Simulation summary

Q: What does harmonic transition-state theory on optB88-vdW//rev-vdW-DF2 give for the reaction SiCl4* → SiCl3* + Cl* on Si-terminated Mo3Si(110) precovered with 14.8 F per nm² (1.35 nm² cell) (remark: the same calculation in rev-vdW-DF2 missed its lab check on clean surfaces' barriers; the surface itself rearranges; the layer has a lower arrangement that the search missed; the barrier may be too high, as the path starts above the reactants' lowest state; the layer rearranges into a higher form than its reference, and a lower one may exist; may include a further rebuilding of the surface; no saddle was found on the path)?
A: The log10 of the forward rate coefficient in s⁻¹ at 200 °C is -10.9, the log10 of the forward rate coefficient in s⁻¹ at 300 °C is -6.7 and the log10 of the forward rate coefficient in s⁻¹ at 400 °C is -3.8.

Task: estimate the HSE06//r2SCAN+rVV10 result for an a-Si2N2O surface with 1.7 NH2, 3.4 OH and 3.4 NH per nm², after 5.1 HF per nm² have adsorbed (1.18 nm² supercell) (remark: a rebuilt layer, which a real surface needn't reach; one patch of a glass that a learned potential made; the starting surface has a lower form).
Answer: shift of the vacuum level from the unmodified surface, relative to the potential deep in the slab 0.11 eV

Q: What does DD-PBE0 on HSE06 geometries give for Ca_Al–Sc_Al in w-aluminum nitride (charge +1, spin 1, about Cs symmetry, nucleus: N with 3 Al at 1.90 to 1.94 Å and 1 Ca at 2.22 Å, with the most spin, mean of 2 alike)?
A: The a_iso(¹⁴N) is 11.3 MHz, the nitrogen-14 anisotropic hyperfine parameter (A∥ − a)/2 is 17.9 MHz, the ¹⁴N quadrupole coupling constant e²qQ/h is 5.18 MHz and the net spin within the atom's Voronoi cell is 0.753 electrons.

Task: estimate the LAK on r2SCAN geometries result for an O atom (bonded to 3 Ga; 3.10 Å from the defect) at an O vacancy holding two H (charge +2; as one H on metal and a hydroxyl; the missing O was bonded to 3 Ga; nearest metals Ga at 1.6 Å, Ga at 2.6 Å, Ga at 3.0 Å, Ga at 3.3 Å and Ga at 3.3 Å) in amorphous gallium-zinc oxide (5:1 Ga:Zn) (remark: such values missed their lab check; a learned potential made the glass).
Answer: nuclear quadrupole coupling constant C_Q of ¹⁷O 5.58 MHz

Q: What does B3LYP-D4/C-PCM with no outer waters give for the [Ti(NO3)(H2O)5]2+ cation in aqueous media (pentagonal bipyramidal, doublet, ligand bound by 2 O; ligand, in any protonation state: nitrate)?
A: The Ti–O(ligand) distance is 2.175 Å, the min. Ti–water bond length is 2.070 Å and the maximum Ti–O(water) bond length is 2.123 Å.

Q: What does rev-vdW-DF2 give for adsorbed OH on Rh(211) bearing 1.7 preadsorbed 1,1,1,5,5,5-hexafluoroacetylacetonate (hfac) groups per nm² (1.78 nm² cell, hfac: hexafluoroacetylacetonate) (remark: the layer has a lower arrangement that the search missed; the search may have missed a lower arrangement of the layer)?
A: The smallest bond length between O of the adsorbate and Rh of the surface is 2.06 Å and the adsorbate O–H bond length is 0.98 Å.

Q: What does HISS give for an O vacancy with added N near the interface of amorphous Al2O3 on amorphous InGaZnO4 (2.0 Å into the amorphous Al2O3 from interface 2) (remark: one site in one model; a lower structure may be missing; the passivant doesn't stay bonded at the defect; includes a wider rearrangement of the stack; an unsure charge correction; its depth differs with its charge; not checked against measurements)?
A: The binding energy E_b referenced to an isolated N atom, positive for a bound state, for the Fermi level at the middle of the amorphous InGaZnO4 band gap is 1.73 eV.

Task: estimate the transition-state theory on HSE06-D3(BJ)//r2SCAN+rVV10 with a ωB97M-V cluster correction result for the reaction O-H* + Si2Cl6 → O-SiCl3* + SiHCl3 (first ligand exchange; SiCl3 = trichlorosilyl) on non-crystalline SiO2 bearing 4.1 surface OH groups per nm² (cell area 1.45 nm²) (remark: r2SCAN+rVV10 missed its lab check on barriers; a lower path may exist; one patch of a glass that a learned potential made).
Answer: log10 surface reaction rate constant (s⁻¹, from the adsorbed state, 300 °C) -2.4 and log10 surface reaction rate constant (s⁻¹, from the adsorbed state, 400 °C) -0.4

Q: What does HSE06 on r2SCAN geometries give for an extra Be atom in fluorosilicate glass (SiOF) with 7% F (charge 0, mean over cells' lowest sites) (remark: not checked against measurements; the glass is a bond-switching model)?
A: The solution energy relative to an isolated Be atom is -2.98 eV.

Task: estimate the binary-encounter-Bethe (BEB) theory on G0W0 levels//ωB97X-D3(BJ) result for gaseous CoCp(thf) (name: (cyclopentadienyl)(tetrahydrofuran)cobalt) (remark: not checked against measurements).
Answer: k_ion (Maxwellian electrons, k_BT = 2 eV) 2.5e-15 m³/s, k_ion (Maxwellian electrons, k_BT = 3 eV) 1.2e-14 m³/s, k_ion (Maxwellian electrons, k_BT = 5 eV) 5.3e-14 m³/s and k_ion (Maxwellian electrons, k_BT = 10 eV) 2.3e-13 m³/s

Q: What does RPBE//rev-vdW-DF2 give for the reaction CHCHCHCHC* → CHCHCHC* + CH* on Al/Cu-terminated η2-CuAl(001) (axes b < c < a) (remark: not checked against measurements)?
A: The reaction energy for separately adsorbed reactants and products is 0.55 eV.

Task: estimate the r2SCAN result for the recoil ejection of HfF(OH) from the surface of amorphous HfO2 with 6.7 OH per nm², then modified (added HF: 1.7 per nm²) (kick along the outward normal to the group HfF(OH) as a whole, which has 4 Hf-O bonds to the surface and whose Hf lies 2.06 Å below the highest atom, 1.19 nm² cell at 0 K) (remark: a learned potential made the glass).
Answer: mean length of its Hf-O bonds to the surface before the kick 2.10 Å, intragroup Hf-O bond length before the kick 2.07 Å, intragroup Hf-F bond length before the kick 1.95 Å, intragroup O-H bond length before the kick 0.97 Å, net charge of the group from Bader analysis before the impulse 1.26 e and QTAIM charge of the kicked Hf atom prior to the kick 2.67 e

Task: estimate the RPBE//rev-vdW-DF2 result for the dissociation of adsorbed IrF6 into adsorbed IrF5 and F on Zn-precovered Ir(111) (15.5 Zn atoms per nm²) (supercell area of 1.03 nm²).
Answer: activation barrier relative to the adsorbed reactant 0.14 eV and energy of the activated complex relative to the reactant in the gas phase -1.99 eV

Task: estimate the r2SCAN result for layered hexagonal AlN co-doped with 16.7 cat% Mg and 16.7 cat% Zr, held flat (epitaxially strained to the (0001) plane of the wurtzite phase at -2% biaxial strain, single Al32Mg8Zr8N48 SQS) (remark: not checked against measurements).
Answer: unit-cell edge length a 3.182 Å and c-axis lattice parameter 4.694 Å

Task: estimate the r2SCAN result for an In atom (bonded to 5 O; 3.73 Å from the defect) at an O vacancy holding one H (charge +1; as H on metal; the missing O was bonded to 2 In and 2 Zn; nearest metals Zn at 2.0 Å, In at 2.1 Å, In at 2.1 Å, Ga at 3.7 Å and Ga at 3.7 Å) in amorphous In-Ga-Zn oxide (In:Ga:Zn = 5:1:6) (remark: not checked against measurements; a learned potential made the glass; includes a lasting rearrangement of the glass; without the cell's charged background, about 0.2 eV higher per unit of positive charge; with the core hole its sign may differ).
Answer: initial-state contribution to the In 1s binding energy shift from the average over In atoms in the defect-free film 0.10 eV and initial-state In 1s core-level binding energy shift relative to the same atom in the defect-free structure -0.13 eV

Task: estimate the HSE06-D3(BJ)//r2SCAN+rVV10 with a ωB97M-V cluster correction result for the etch step (*Ge)2(*GeBr)GeBr + F(g) → (*Ge)2GeBrF + *GeBr• (F• breaking the Ge-Ge dimer bond) on Ge(100)(2×1)-Br, one Br atop each dimer atom (1.28 nm² supercell) (remark: r2SCAN+rVV10 missed its lab check on barriers; a barrierless path may exist; any barrier to the etchant's arrival is left out; its electronic state is in doubt; semilocal DFT tends to lower or remove radicals' barriers; the saddle covers only a later part of the step; the saddle covers only part of the step).
Answer: reverse barrier 0.39 eV

Task: estimate the G0W0@ωB97X-D3(BJ)//ωB97X-D3(BJ) result for gaseous CCl2 (name: dichloromethylene).
Answer: binding energy of occupied level 1, counted from the highest, with levels of like energy grouped 10.1 eV, binding energy of occupied level 2, counted from the highest, with levels of like energy grouped 12.2 eV, binding energy of occupied level 3, counted from the highest, with levels of like energy grouped 12.7 eV, binding energy of occupied level 4, counted from the highest, with levels of like energy grouped 14.6 eV, binding energy of occupied level 5, counted from the highest, with levels of like energy grouped 16.1 eV and binding energy of occupied level 6, counted from the highest, with levels of like energy grouped 19.9 eV

Q: What does r2SCAN+rVV10 give for one NO molecule in As2Se3 (amorphous) (most stable site in a single supercell, center 3.03 Å from the nearest unperturbed host atom, shortest guest–host distance d(N–As) = 2.83 Å, static) (remark: a learned potential made the glass; the search can miss sites where the gas takes an electron or reacts)?
A: The net molecular charge (Bader) is -0.11 e, the retained fraction of the free molecule's spin moment, m/m_free is 0.91, the molecular bond length is 1.170 Å, the displacement of the most displaced atom of the amorphous host is 0.29 Å and the glass deformation energy E_def is 0.04 eV.

Task: estimate the ωB97M-V//ωB97X-D3(BJ) result for loss of CO⁺ from gaseous Cr(C6H6)(CO)2⁺ to leave neutral Cr(C6H6)(CO) (remark: not checked against measurements).
Answer: 0 K dissociation energy 9.58 eV

Q: What does r2SCAN with semicore states give for a Zn atom (bonded to 4 O at 1.95 to 2.13 Å) in In-Ga-Zn oxide (amorphous, 3:2:1 metal atomic ratio) (sample 8, generated by quenching, no defect introduced) (remark: such values missed their lab check; a learned potential made the glass)?
A: The ⁶⁷Zn C_Q is 28.7 MHz.

Q: What does RPBE give for a single Ta adatom on Re(0001) (remark: the same calculation in r2SCAN+rVV10 missed its lab check on barriers)?
A: The ΔE_hop, easy direction is 0.234 eV.

Q: What does r2SCAN+rVV10 give for one Li atom on free-standing monolayer 1H-MoS2 with two S vacancies, one in each face and as close as they can be, at 6% biaxial tension (remark: this method missed its lab check)?
A: The E_ads at the most favorable site, referenced to the isolated atom, positive for binding is 3.14 eV, the energy at the penetration transition state, referenced to the free atom is -1.97 eV, the relative energy of the deepest site (zero: Li atom in its bulk) is -1.52 eV, the transition-state energy for passing through the sheet, relative to bulk Li is -0.35 eV, the energy of the lowest-energy site referenced to the adatom on the pristine sheet is -0.33 eV and the energy relative to an adatom on the pristine sheet at the transition state for passing through is 0.84 eV.

Q: What does PBEsol give for a 4-atom Al cluster on monolayer MoSe2 (lowest form found, unreacted with the surface) (remark: the same calculation in r2SCAN+rVV10 missed its lab check; the program warned about an electronic state)?
A: The energy to remove one atom from the cluster as an isolated adatom is 1.62 eV.

Task: estimate the HSE06 result for B on the Zn site in ordered Mg0.5Zn0.5Se in P-4m2 (ordered alloy, chemical potentials referenced to the elemental phases) (remark: not checked against measurements).
Answer: ΔH_f (E_F = E_VBM + E_g/2) 2.52 eV, lowest-formation-energy charge state at midgap 1 e and formation energy E_f of the defect with charge +1 for a Fermi level at the top of the valence band 1.04 eV

Q: What does harmonic transition-state theory on r2SCAN+rVV10//rev-vdW-DF2 give for the reaction Ta(CH3O)5(NH3)* → Ta(CH3OH)(CH3O)4(NH2)* on N-terminated ε-TaN(10-11) (remark: the same calculation in rev-vdW-DF2 missed its lab check on barriers; the barrier may be too low, as DFT didn't follow the whole path; a much lower path may exist)?
A: The log10 of the forward rate coefficient in s⁻¹ at 200 °C is -5.6, the log10 of the forward rate coefficient in s⁻¹ at 300 °C is -2.4, the log10 of the forward rate coefficient in s⁻¹ at 400 °C is -0.1 and the log10 of the reverse rate constant in s⁻¹ at 300 °C is 2.8.

Task: estimate the PBEsol on HSE06 geometries result for Ge_Zr–Ta_Zr in monoclinic zirconia in P2_1/c, monoclinic (q = 0, S = 1/2, approximately C1 symmetry) (remark: this charge is never the stable one).
Answer: total germanium spin population 0.42 electrons, total oxygen spin population 0.49 electrons, total tantalum spin population 0.01 electrons and total zirconium spin population 0.07 electrons

Q: What does r2SCAN give for Ti impurity in Ta4N5 (tantalum nitride) in I4/m, tetragonal (chemical potentials bounded by the elemental phases or spontaneous vacancy formation, competing compounds not considered) (remark: not checked against measurements)?
A: The Q_int (equilibrium, Ta-rich, from the most stable site) is 5.59 eV and the Q_int (equilibrium, N-rich, from the most stable site) is 7.55 eV.

Q: What does rev-vdW-DF2 give for Mo(acac)3 adsorbed on Mo(110) precovered with 3.4 C2H5 per nm² (1.75 nm² cell, acac: acetylacetonate)?
A: The sum of net atomic Bader charges over the adsorbate is -3.08 e, the ΔWF on adsorption is -0.07 eV and the highest harmonic vibrational frequency of the adsorbate is 3136 cm-1.

Task: estimate the rev-vdW-DF2 result for the band of the rock of CH3 bonded to Si (mixed with the antisymmetric Si-C stretch of CH3 bonded to Si; the lower in wavenumber of 2 such; 4 modes per cell) at the reacting site after the step SiMe3(NMe2) → SiMe3* + NMe2* on Cu(110) with no preadsorbed species (1.1 nm² surface cell) (remark: not checked against measurements; the product may have lower forms).
Answer: out-of-plane IR intensity per cell 0.4 km/mol

Q: What does r2SCAN ΔSCF give for N_C–Si_C in 4H-silicon carbide (4H polytype, charge +1, on the C site with 4 Si at 1.89 Å and the C site with 4 Si at 1.88 to 1.90 Å, atom: C with 4 Si at 1.88 to 1.91 Å, 3.0 Å from the defect) (remark: such values missed their lab check)?
A: The carbon 1s core-electron binding energy minus its value at the same site in the defect-free lattice is 0.56 eV, the C 1s core-level shift with respect to the site-averaged pristine bulk value is 0.59 eV, the C 1s BE shift due to initial-state effects, relative to the same lattice site in the pristine bulk is 0.60 eV and the final-state relaxation contribution to the C 1s BE shift from the perfect-lattice value at the same site is -0.04 eV.

Task: estimate the harmonic transition-state theory on RPBE//rev-vdW-DF2 result for adsorbed cyclo[C(CH3)(SiCl3)CHCHCHCH] → adsorbed methylcyclopentadienyl + adsorbed SiCl3 on HfSi(210), Si-terminated, axes b < c < a (remark: the reactant is unbound in this method, so this means little).
Answer: log10 of the forward rate coefficient in s⁻¹ at 200 °C 1.7, log10 of the forward rate coefficient in s⁻¹ at 300 °C 3.8 and log10 of the forward rate coefficient in s⁻¹ at 400 °C 5.3

Task: estimate the r2SCAN+rVV10 result for vacancy-compensated Gd-doped Pca2₁ HfO2, Gd on 6.25% of cation sites and vacancies on 1.56% of O sites (uniform cation-plane-crossing switching path through Pbcm (oxygen crosses), (111) film, ε_biax = +3%, one quasirandom Hf30Gd2O63 cell) (remark: this method missed its lab check; real films switch at far lower fields).
Answer: intrinsic switching field from the maximum slope of the energy path, forward 20.5 MV/cm and theoretical intrinsic coercivity from the steepest slope of the polarization-reversal path, backward 18.8 MV/cm